* CaScSe2 (P4/nmm), neutral interstitial C atom, 32-atom cell, μ_i = μ_i(pure element): PET-OMAD-S (machine-learned potential) E_form 2.46 eV
* Ag2CrGaO4 (C2/m), neutral Ag vacancy, 32-atom cell, μ_i = μ_i(pure element): DFT-PBEsol E_form 0.64 eV
* ZrMn6GaSn5 (P-6m2), neutral Sn interstitial, 39-atom cell, from the pure elements: BEEF-vdW (remark: doubtful: it includes the strain energy of another functional's geometry) E_form 2.52 eV
* YbNi2Si2 (I4/mmm), neutral Si vacancy, 25-atom cell, μ_i = μ_i(pure element): DFT-r2SCAN E_form 2.91 eV
* Sc2TiZnN (P4/mmm), neutral N self-interstitial, 30-atom cell, μ_i = μ_i(pure element): DFT-PBEsol E_form -2.74 eV
* In3Ga2Al3P8 (Pm), neutral O interstitial, 32-atom cell, from the pure elements: DFT (LDA) (remark: doubtful: it includes the strain energy of another functional's geometry) E_form -2.49 eV
* InGa5Al2Sb8 (P1), neutral Sb vacancy (site 2 of 8), 32-atom cell, μ_i = μ_i(pure element): DFT-HSE06 (remark: doubtful: it includes the strain energy of another functional's geometry) E_form 2.85 eV
* Ca2Pt3CuGa4 (P-4m2), neutral Ga vacancy (site 1 of 3), 30-atom cell, μ_i = μ_i(pure element): DFT-r2SCAN E_form 1.69 eV
* TiNbGaC (P-6m2), neutral C self-interstitial, 32-atom cell, μ_i = μ_i(pure element): r²SCAN+SOC (remark: doubtful: it includes the strain energy of another functional's geometry) E_form 2.49 eV
* HfSn3S7Se (R3m), neutral S vacancy (site 2 of 3), 24-atom cell, μ_i = μ_i(pure element): DFT-PBEsol E_form 1.31 eV
* In5N2As2Sb (Cm), neutral As vacancy (site 2 of 2), 30-atom cell, μ_i = μ_i(pure element): DFT-HSE06 (remark: doubtful: it includes the strain energy of another functional's geometry) E_form 1.12 eV
* Zn3In2Ge3N8 (Cmm2), neutral Ge self-interstitial, 32-atom cell, μ_i = μ_i(pure element): DFT-HSE06 (remark: doubtful: it includes the strain energy of another functional's geometry) E_form 4.31 eV
* Mg2YAg (Cmcm), neutral Mg vacancy, 32-atom cell, from the pure elements: DFT-HSE06 (remark: doubtful: it includes the strain energy of another functional's geometry) E_form 1.52 eV
* SbSe (C2/m), neutral Sb vacancy, 36-atom simulation cell, Sb-rich chemical potentials: r²SCAN+D4 (remark: doubtful: it includes the strain energy of another functional's geometry) E_form 0.58 eV
* Cu6TaVTe8 (P-4m2), neutral Te vacancy (next to 3 Cu and 1 V), 32-atom cell, from the pure elements: DFT-PBEsol E_form 3.37 eV
* Hf4TaSe10 (P-3m1), neutral Hf-on-Se antisite (site 3 of 5), 45-atom cell, from the pure elements: r²SCAN+D3(BJ) E_form 4.45 eV
* In2GaAlN4 (P-42m), neutral Al-on-In antisite defect, 32-atom cell, μ_i = μ_i(pure element): DFT (LDA) (remark: doubtful: it includes the strain energy of another functional's geometry) E_form -2.68 eV
* In3GaAl2P6 (Cm), neutral P vacancy (site 5 of 6), 36-atom cell, μ_i = μ_i(pure element): r²SCAN+D3(BJ)-ATM E_form 3.07 eV
* CsInBr2 (C2/c), neutral In vacancy, 32-atom cell, μ_i = μ_i(pure element): AM05 (remark: doubtful: it includes the strain energy of another functional's geometry) E_form 0.54 eV
* InGa3AsSb3 (Pmm2), neutral Ga vacancy (site 2 of 3), 32-atom cell, μ_i = μ_i(pure element): DFT-HSE06 (remark: doubtful: it includes the strain energy of another functional's geometry) E_form 2.82 eV
* Ba3InSb2O9 (P-3m1), neutral Sb vacancy, 45-atom cell, μ_i = μ_i(pure element): DFT-r2SCAN (remark: doubtful) E_form 5.41 eV
* PtPdNi4 (F-43m), neutral Pd vacancy, 24-atom cell, μ_i = μ_i(pure element): r²SCAN+rVV10 (remark: doubtful: it includes the strain energy of another functional's geometry) E_form 1.90 eV
* Pd6CuGa (P4/mmm), neutral Pd vacancy (site 1 of 2), 32-atom cell, μ_i = μ_i(pure element): r²SCAN+SOC E_form 1.10 eV
* ThPdPb (F-43m), neutral Th vacancy, 24-atom cell, μ_i = μ_i(pure element): DFT-HSE06 (remark: doubtful: it includes the strain energy of another functional's geometry) E_form 5.41 eV
* calcite-type YbBO3, neutral B vacancy, 40-atom cell, μ_i = μ_i(pure element): DFT-PBEsol E_form 10.81 eV
* Nb3CrAl2C2 (P3m1), neutral Al vacancy (12-fold site), 32-atom cell, μ_i = μ_i(pure element): PET-MAD-S 1.6 (machine-learned potential) E_form 3.30 eV
* Cu6MnWSe8 (P-4m2), neutral Se-on-Cu antisite defect (site 2 of 3), 32-atom cell, μ_i = μ_i(pure element): vdW-DF2 (remark: doubtful: it includes the strain energy of another functional's geometry) E_form 1.96 eV
* Pd2InO4 (I41/a), neutral interstitial H atom, 28-atom cell, μ_i = μ_i(pure element): DFT-PBEsol E_form -0.78 eV
* Ru4Rh3 (P63/m), neutral Ru vacancy (next to 5 Rh and 7 Ru), 28-atom simulation cell, Ru-rich chemical potentials: r²SCAN+SOC (remark: doubtful: it includes the strain energy of another functional's geometry) E_form 2.14 eV
* Al6As5Sb (C222), neutral As vacancy (site 2 of 3), 24-atom cell, μ_i = μ_i(pure element): DFT (LDA) (remark: doubtful: it includes the strain energy of another functional's geometry) E_form 4.01 eV
* WMo2VTe8 (Pmm2), neutral vanadium-on-Te antisite defect (site 2 of 4), 24-atom cell, μ_i = μ_i(pure element): vdW-DF-cx (remark: doubtful: it includes the strain energy of another functional's geometry) E_form 3.42 eV
* Sn3Ge2SiN8 (R3m), neutral N vacancy (site 3 of 4), 56-atom cell, μ_i = μ_i(pure element): DFT-r2SCAN E_form 2.32 eV